Computed values

ZrO2 (monoclinic, P21/c), clamped to the polar phase's (101) plane at +1% biaxial strain, in its own lowest orientation by r2SCAN+rVV10 (remark: not checked against measurements) => total energy relative to the ferroelectric orthorhombic (Pca2_1) film 76.6 meV per formula unit
formation of NH3 and AlBr(OH)2(H2O) from HBr and Al(OH)2(NH2)(H2O) in aqueous solution, undissociated molecules at 1 mol/L in pure water, no explicit solvent by ωB97M-V/SMD//B3LYP-D4 (remark: checked against only a few measurements) => free-energy change ΔG from reactants to products at 25 °C -11.6 kJ/mol, electronic energy difference ΔEel (products minus reactants) -14.5 kJ/mol
clean RuAl(110) surface, ordered monolayer of the phosphonic acid C4H11O3P (R-PO(OH)2 → RPO3H* + ½ H2, R = butyl), 3.19 molecules per nm², 2 per cell by rev-vdW-DF2 (remark: not checked against measurements; r2SCAN+rVV10's magnetism here may be an artefact) => per-molecule reaction energy ΔEr (from the uncoated surface and gaseous reactant, ΔEr < 0 favorable) -2.26 eV, areal reaction energy ΔE/A (uncoated surface and gas as reference, ΔE < 0 favorable) -7.2 eV/nm², bare-substrate work function 4.96 eV
niobium disilicide (No. 180), gallium diffusion by exchange with a vacancy, on Si's site, paired with a vacancy of Si by RPBE on r2SCAN geometries (remark: not checked against measurements) => impurity–vacancy binding energy (positive if attractive) 0.05 eV
clean W(110), C atom (bonded to 2 H, N and C; one of 2 alike) of intact adsorbed SiMe3(NEt2), coverage 0.88 per nm² by r2SCAN+rVV10 => smallest bond length d(C–H) 1.10 Å, longest C–H bond length 1.11 Å, interatomic distance between bonded C and N atoms 1.49 Å, r(C-C) 1.51 Å, Δz above the uppermost heavy atom of the adsorbate-free surface 3.0 Å
hafnia (No. 29), titanium–oxygen defect pair (Ti_Hf–O_i), charge 0, at a 3-fold site of O, C1 symmetry, local vibrational mode: the only one, mainly a stretch of O-O by RPBE at r2SCAN's lattice (remark: its lab check passed, but had no case like this; the structure may be metastable in r2SCAN) => harmonic vibrational frequency 914 1/cm
cobalt disilicide (No. 225), added Ar atom, having taken the site of one Co, which it pushed off by RPBE (remark: not checked against measurements; may not be converged with the cell's size; probably only metastable against splitting into two defects) => ΔEf relative to the most stable Ar site (Co-rich limit set by E_f = 0 for a native defect) 0.16 eV, ΔEf relative to the most stable Ar site (Si-rich limit set by E_f = 0 for a native defect) 1.04 eV, E_f − E_f,min for Ar sites at mid-range chemical potentials 0.59 eV
bromellite (beryllium oxide), lithium interstitial (Li_i), in the lowest form on its migration path by GGA-PBEsol (remark: not checked against measurements) => relaxation volume of the defect with charge +1, electron chemical potential at the VBM 5.2 Å³, trace of the relaxation volume tensor for q = +1, EF at the CBM 12.9 Å³
hydroxylated rutile SnO2(110), with 4.7 terminal OH and 4.7 bridging OH per nm², reaction O-H* + SnMe(NMe2)3 → O-Sn(NMe2)3* + CH4 (first ligand exchange), 1.29 nm² cell by r2SCAN+rVV10 (remark: charge probably enters the slab's conduction band, so it's sensitive to the k-mesh and method; sensitive to the slab's thickness) => ZPE contribution to the surface reaction barrier Ea, referenced to the adsorbed reactant -0.13 eV, zero-point vibrational contribution to ΔE_ads in the pre-reaction state 0.01 eV
wurtzite GaN (P63mc), As on N's site next to As on N's site, net spin 0 μB at charge +2 and 1 μB at charge +1 by HISS (remark: such values missed their lab check) => ΔE_rel at q = +2, initial geometry q = +1 0.94 eV, Huang–Rhys factor in charge state +2, starting from the geometry of charge state +1 33, effective phonon frequency ħΩ for charge state +2 in the +2/+1 configuration coordinate diagram 26 meV, ΔE_rel at q = +1, initial geometry q = +2 1.12 eV, Huang–Rhys factor in charge state +1, starting from the geometry of charge state +2 45, effective phonon frequency ħΩ for charge state +1 in the +2/+1 configuration coordinate diagram 23 meV
amorphous In-Ga-Zn oxide (In:Ga:Zn = 3:1:2), In atom (with a share of the trapped electrons; neighbours O at 2.06, 2.09 and 2.15 Å; nearest metal In at 2.92 Å; 1.46 Å from the defect) at an O vacancy (charge 0; the missing O was bonded to 3 In and 1 Ga; nearest metals In at 1.5 Å, Ga at 1.8 Å, In at 2.3 Å, In at 2.4 Å and Zn at 3.0 Å) by LAK ΔSCF on r2SCAN geometries (remark: not checked against measurements; a learned potential made the glass; it may ionize in a larger cell) => In 3d BE shift vs. mean In BE of the defect-free film -0.23 eV
O interstitial near the amorphous HfO2/amorphous InGaZnO4 interface, 0.0 Å into the amorphous HfO2 from interface 1, bonded to 2 O at charge +2, bonded to 1 Ga + 1 Hf + 1 Zn at charge -2 by HSE06 (remark: one site in one model; one charge is only metastable; includes a wider rearrangement of the stack; the defect moves or rebonds away from this site; this method missed its lab check; includes rebonding) => vertical CTL (-1 → 0) referenced to the VBM of a-InGaZnO4 0.43 eV, E_relax after vertical transition (-1 → 0) 2.69 eV, 1D configuration coordinate offset ΔQ, charge states 0/-1 7.1 amu^½ Å
InGaZnO4 (amorphous, quench rate = 270 K/ps), Ga atom (bonded to 5 O; to 4 O without the defect; 3.47 Å from the defect) at interstitial H (charge +1; as a hydroxyl; nearest metals Ga at 2.4 Å, Zn at 2.5 Å, Ga at 3.2 Å, Ga at 3.3 Å and In at 3.4 Å) by HSE06 on r2SCAN geometries (remark: such values missed their lab check; a learned potential made the glass) => ⁷¹Ga NMR quadrupolar coupling parameter C_Q -6.4 MHz
N dopant on the O site at the 180° (010) domain wall in orthorhombic Pca2_1 ZrO2, with the tetragonal pattern kept and the polar layers in register, charge -1, defect at (0.25, 0.25, 0.25) of the non-polar parent's cell, 4-fold O site, one defect per 54 Å² of wall, wall moving with oxygen staying in its cation tetrahedron by r2SCAN on r2SCAN+rVV10 geometries (remark: not checked against measurements) => ΔE‡ for motion of the undefected domain wall, same area of wall 0.056 eV
α-cristobalite SiO2(101) with 4.9 single silanols per nm², Ru atom (in CHO2Ru; bonded to 2 O, and to 2 O of the surface) of the adsorbed product of the step O-Ru(C5H5)* + HCOOH → O-Ru(O2CH)* + CpH (earlier: RuCp2 binds at O-H and loses Cp as CpH), coverage 0.61 per nm² by r2SCAN ΔSCF on r2SCAN+rVV10 geometries (remark: not checked against measurements; the product may have lower forms; about the mean of a spin-split line; less sure for a transition metal in a compound) => core-level Ru 3d5/2 binding-energy shift (relative to Ru bonded to 10 C in gaseous RuCp2) 1.97 eV, initial-state part of the Ru 3d5/2 shift (relative to Ru bonded to 10 C in gaseous RuCp2) 1.62 eV, final-state (screening) part of the Ru 3d5/2 shift (relative to Ru bonded to 10 C in gaseous RuCp2) 0.35 eV
MgO (Fm-3m), Li on Mg's site, charge 0, spin 1/2, about C4v symmetry, nucleus: O with 5 Mg at 2.14 to 2.21 Å and 1 Li at 2.30 Å, with the most spin by r2SCAN on HSE06 geometries (remark: HSE06, which gave the structure, may spread the hole too far; in a test radical the isotropic part was over 25% off the all-electron value) => isotropic hyperfine interaction with the oxygen-17 nucleus -50.6 MHz, ¹⁷O anisotropic HFCC A_aniso (A∥ = A_iso + 2A_aniso) -64.5 MHz
SiF4(ads) → SiF3(ads) + F(ads) on Si-terminated PtSi(011), axes b < a < c, at an Si precoverage of 10.1 nm⁻², 1.58 nm² cell by harmonic transition-state theory on RPBE//rev-vdW-DF2 => log10 of the reverse rate constant in s⁻¹ at 300 °C, per site at unit coverages -2.7, log10 of the reaction probability per incident gas molecule at 300 °C -13.4
nitrided SiO2 on 4H-SiC(11-20), C atom (bonded to 1 H at 1.11 Å and 3 Si at 1.94 to 1.98 Å; bonded to the added H; 3.8 Å into the 4H-SiC from the interface) at interstitial H (charge +1; 4.8 Å into the 4H-SiC from the interface) in a stack by r2SCAN ΔSCF on HSE06 geometries (remark: atoms' shifts narrowly missed their lab check; one small model of the interface) => EB(C 1s) − ⟨EB⟩(C 1s inside defect-free 4H-SiC) 1.64 eV
shorted metal-ferroelectric-metal structure of Pca2_1 Hf0.5Zr0.5O2(001) with Ta-terminated TaN(111) as top and bottom electrodes, 8 cation planes thick, ordered alloy, rock-salt TaN strained to fit the film, abrupt single-domain model, polarization counted from cubic fluorite, with 1/2 O added and 1/2 H added for each outermost cation at its top interface by r2SCAN+rVV10 (remark: not checked against measurements; an electrode reconstructed; such voltages were far off in lab checks, mostly with the wrong sign) => built-in voltage (ΦBn,top − ΦBn,bottom)/q at D = 0 -0.49 V
the reaction RuCl2(CO)3* → RuCl(CO)3* + Cl* on Ru(0001) precovered with 7.9 CO per nm², 1.02 nm² cell by harmonic transition-state theory on RPBE//rev-vdW-DF2 (remark: may be too fast, as any rise to the separated fragments isn't counted) => log₁₀ of the reaction probability per gas-surface collision at 300 °C, without blocking by the layer -21.3
clean AlN(10-10) surface, ordered monolayer of the carboxylic acid C9H18O2 (R-COOH → RCOO* + H*, R = octyl, H* on a surface anion), 3.24 molecules per nm², 1 per cell by optB88-vdW on rev-vdW-DF2 geometries (remark: this kind of calculation missed its lab check; such changes were mostly too negative) => work function change upon coating (vacuum level shift, no band bending) -1.55 eV
gas-phase reaction In(NMe2)3 → InH(NMe2)2 + MeN=CH2 by ωB97M-V//PBE0-D3(BJ) (remark: not checked against measurements) => Gibbs energy change on reaction at 500 K and 1 bar -14 kJ/mol
lone W adatom on stepped Os(0001) at the B step (triangular microfacet) by GGA-PBEsol => E(step foot) − E(terrace) -0.892 eV
a free-standing (001) film of 5 cation layers cut from antipolar orthorhombic (Pbca) Hf0.5Zr0.5O2, indexed on a 10.0 × 5.2 × 5.1 Å cell, Hf and Zr in alternate planes, bare by LDA on r2SCAN+rVV10 geometries (remark: not checked against measurements; it may have no barrier to the lower form; only metastable) => E_surf (mean of both faces) 2.0 J m⁻², energy difference E − Em (m: bulk monoclinic P21/c phase) 689.8 meV per cation, magnitude of the vacuum-level step across the film 0.00 eV
a-InZnO (In:Zn = 1:3), O atom (bonded to 3 In and 1 Zn; 3.48 Å from the defect) at interstitial H (charge +1; as a hydroxyl; nearest metals Zn at 2.4 Å, Zn at 2.5 Å, In at 2.6 Å, In at 2.9 Å and Zn at 2.9 Å) by r²SCAN (remark: not checked against measurements; a learned potential made the glass; includes a lasting rearrangement of the glass; without the cell's charged background, about 0.2 eV higher per unit of positive charge; with the core hole its sign may differ) => initial-state O 1s core-level shift (CLS) from the mean O binding energy in the defect-free film 0.06 eV, change in the atom's initial-state O 1s binding energy on introducing the defect 0.00 eV
perovskite SrZrO3 with 1 Al and 1 Nb both substituting for Zr per 8 formula units, lowest arrangement found, stress-free, space group P-1, pseudocubic axes a ≤ b ≤ c by PBEsol on r2SCAN+rVV10 geometries (remark: this method missed its lab check) => ion-clamped dielectric constant in the a direction 4.71, ion-clamped dielectric constant along b 4.71, ε∞ along c 4.71
Ni2Al3 (No. 164), tungsten atom occupying an aluminum lattice site (W_Al), the lowest of the inequivalent sites, rich limits set by the pure elements or spontaneous vacancies, ignoring other compounds by r²SCAN (remark: not checked against measurements) => solution energy of W under Ni-rich conditions, relative to bulk W 1.52 eV, solution energy of W under Al-rich conditions, relative to bulk W 2.58 eV
near-interface arsenic vacancy in the HfO2/Ga-terminated GaAs(001) stack, 4.7 Å into the GaAs from interface 1, the upper cation-terminated (001) face of GaAs against HfO2, at a site bonded to 4 Ga by r²SCAN (remark: one site in one model; a metastable level in HSE06; the same calculation in HSE06 missed its lab check) => (+1/0) charge transition level above the VBM of GaAs 0.45 eV
reaction SiH3CH3* → CH3* + SiH3* on Co/Si-terminated CoSi(100) precovered with 3.2 Me-amd per nm², 1.56 nm² cell, Me-amd: N,N'-dimethylacetamidinate by r2SCAN+rVV10//rev-vdW-DF2 (remark: the same calculation in rev-vdW-DF2 missed its lab check on clean surfaces' barriers; the layer has a lower arrangement that the search missed; the clean surface was searched harder than the layer; the slab's lower magnetic state isn't used; the clean surface's cell may differ in width; the clean surface's value is doubtful) => transition-state energy relative to that on the clean surface, both referenced to the gas phase 1.07 eV
interstitial B in the subsurface region of the Ni-terminated δ-Ni2Si (100) surface, axes b < a < c, 1.9 B atoms/nm², most stable site 2.15 to 4.3 Å deep by rev-vdW-DF2 (remark: a host atom moved far off its site; metastable, as a structure with a displaced host atom lies lower) => height of B relative to the top atomic plane of the clean surface -4.23 Å, shortest B–Ni distance 1.99 Å, shortest B–Si distance 2.11 Å, AIM atomic charge q_B -0.44 e
amorphous In-Ga oxide (In:Ga = 1:2), O atom (bonded to 1 In and 2 Ga; 3.48 Å from the defect) at interstitial H (charge -1; as a hydroxyl; nearest metals Ga at 2.4 Å, Ga at 2.4 Å, Ga at 2.5 Å, Ga at 2.7 Å and In at 2.9 Å) by HSE06 on r2SCAN geometries (remark: such values missed their lab check; a learned potential made the glass; metals trap two of the electrons, and in HSE06 such forms are almost never as stable as charge +1; includes a lasting rearrangement of the glass) => electric quadrupole coupling constant C_Q of the O-17 nucleus 4.88 MHz
dissociation of [Ca(C2H3O2)(H2O)6]⁺ into [Ca(C2H3O2)(OH)(H2O)4], H2O and H⁺ in water, ligand, in any protonation state: acetate by r2SCAN-D4/SMD//B3LYP-D4 with no outer waters and a literature proton hydration energy (remark: the same calculation in ωB97M-V/SMD missed its lab check; the method's mean absolute error on like measurements is 4.0 log units) => negative base-10 logarithm of the acid dissociation constant at 25 °C 16.0